First-principles data

| Compound | Case | Functional | Remark | Result |
|---|---|---|---|---|
| 4H SiC(10$\bar{1}$0) with an InI(010) overlayer | - | r2SCAN+rVV10 with HSE06 band edges | - | valence band offset ΔE$_v$ (positive if lower in SiC) 0.86 eV; conduction band offset ΔE$_c$ (positive if lower in SiC) -0.86 eV |
| tetragonal BaTiO$_3$(100) on top of TiPtGe(110) | - | r2SCAN+rVV10 | - | work of separation W$_{sep}$ 1.70 J/m2; closest atomic contact across the interface 1.98 angstrom; dipole potential step across the interface -0.27 eV |
| Mo(110) contact to ML TiS$_3$ | - | r2SCAN+rVV10 with HSE06 band edges | the sheet didn't stay whole; this method failed a lab check: a barrier's change between two contacts, against spectra | n-type Schottky barrier height -0.074 eV; p-type Schottky barrier height 1.189 eV |
| film of Li(110) on C-terminated WC(0001) | - | r2SCAN+rVV10 | - | work of separation W$_{sep}$ 4.04 J/m2; work of adhesion (capped at twice the metal surface energy) 1.10 J/m2; contact angle θ 0 degrees; equilibrium interfacial distance d$_0$ 1.18 angstrom |
| Y$_3$Ir gate on amorphous HfO$_2$ | - | r2SCAN | a learned potential made the glass; this method failed a lab check: effective work function on HfO₂ | effective work function 3.286 eV |
| tetragonal HfO$_2$(001) (distorted by relaxation) on top of cubic TaN(100) | - | r2SCAN+rVV10 | an idealized interface; this method failed its lab check | static (relaxed-ion) inverse interfacial capacitance 0.4 m²/F; interface contribution to EOT (relaxed ions) 0.1 angstrom |
| Ir(111)/tetragonal ZrO$_2$(101) Schottky contact | - | r2SCAN+rVV10 with HSE06 band edges | this method failed a lab check: a barrier's change between two metals on one substrate | n-type Schottky barrier height 2.47 eV; p-type Schottky barrier height 3.23 eV |
| CuAl$_2$(110) on top of trigonal SiO$_2$(01$\bar{1}$1) | - | r2SCAN+rVV10 | this method failed a lab check: work of separation | work of separation W$_{sep}$ 1.13 J/m2 |
| film of Pt(001) on SrF$_2$(110) | - | r2SCAN+rVV10 | - | equilibrium interfacial distance d$_0$ 2.46 angstrom |
| Ti$_2$GaC(0001)/SmSI(0001) Schottky contact | - | r2SCAN+rVV10 with HSE06 band edges | this method failed a lab check: a barrier's change between two metals on one substrate; 4f levels left out | n-type Schottky barrier height 0.68 eV; p-type Schottky barrier height 2.49 eV |
| amorphous Nd$_2$Zn$_2$O$_5$–Si interface | - | r2SCAN | a learned potential made the glass; this method failed its lab check | volumetric mass density of the gate dielectric 6.237 g/cm3; gate dielectric optical permittivity ε$_{opt}$ 4.096 |
| largely disordered BaHf on amorphous Al2O3 | - | r2SCAN | a learned potential made the glass | work function of the separated electrode 2.335 eV; unrelaxed work of separation 3.453 J/m2 |
| Te in place of Ge or Si at the interface of Si0.75Ge0.25 on Si(110) | 1.19×10¹⁴ per cm² | HSE06 | the alloy is an ordered stand-in | interface segregation energy E$_{seg}$ with respect to bulk Si -0.06 eV; dopant energy at the interface relative to that in bulk Si$_{0.75}$Ge$_{0.25}$ 0.01 eV; transfer energy from bulk Si to bulk Si$_{0.75}$Ge$_{0.25}$ -0.07 eV |
| 4H-SiC(000$\bar{1}$) contacted by ZrAs | - | r2SCAN with HSE06 band edges | this method failed its lab check | n-type Schottky barrier height 1.18 eV; p-type Schottky barrier height 1.95 eV |
| Cmcm TiSi2(010) on I4/mmm Mn2Au(001) | - | r2SCAN+rVV10 | - | work of separation W$_{sep}$ 2.96 J/m2; closest atomic contact across the interface 2.40 angstrom; work function difference (TiSi$_2$ minus Mn$_2$Au) 0.30 eV |
| crystalline CuRu on amorphous Al2O3 with 7 O/nm² between them | - | r2SCAN | a learned potential made the glass; this method failed its lab check | effective work function 6.252 eV |